## tetragonal Zr8Ru3Pd (P4/mmm, tetragonal)
HSE03 results
volume per atom: 19.2 Å^3/atom

## tetragonal Ti2IrGe2 (P4/mbm, tetragonal)
MACE-MPA-0 (machine-learned potential) results
B_0: 182 GPa

## rhombohedral Li3TeS3F (R3m, rhombohedral)
HSE results
calculated direct band gap: 3.584 eV

## Ba3GeAlSn2 (Imm2)
r2SCAN+D3(BJ) results
average DOS within approximately ±0.2 eV of the Fermi level: 0.462 states/eV per atom